Task: estimate the SevenNet-0+D3(BJ) (machine-learned potential) result for Th2N2Se [I4/mmm].
Answer: bulk elastic modulus 89 GPa

Q: What does MACE-MPA-0 (machine-learned potential) give for TiYAl2O6 [P4/mmm]?
A: The bulk elastic modulus is 206 GPa.

Q: What does DFT-LDA give for ordered CdSe0.75Te0.25 [Pmm2]?
A: The bulk elastic modulus is 53 GPa.

Task: estimate the PET-OMat-S (machine-learned potential) result for La2MnAlO6 [P4/mmm].
Answer: bulk elastic modulus 163 GPa

Q: What does DFT (PBEsol) give for Sn3SeTe2 [P-3m1] (on the lattice of Pb3SeTe2)?
A: The bulk elastic modulus is 35 GPa.

Task: estimate the PET-MAD-S 1.6 (machine-learned potential) result for TaSi2C3 [P3m1].
Answer: bulk elastic modulus 209 GPa

Q: What does DFT (PBE) give for SnCO4 [Cc]?
A: The bulk elastic modulus is 43 GPa.

Task: estimate the RPBE result for SnNbGe2 [P-4m2].
Answer: bulk elastic modulus 51 GPa

Task: estimate the Stillinger-Weber (force field) result for ordered Cd0.875Hg0.125Se [Cm].
Answer: bulk elastic modulus 53 GPa

Task: estimate the MACE-MPA-0 (machine-learned potential) result for Cu2ScGaO4 [P-3m1].
Answer: bulk elastic modulus 131 GPa

Task: estimate the PBE+D3(BJ) result for WZrS4 [P-3m1].
Answer: bulk elastic modulus 53 GPa

Task: estimate the PET-MAD-S 1.6 (machine-learned potential) result for TiVSi2 [R-3m].
Answer: bulk elastic modulus 127 GPa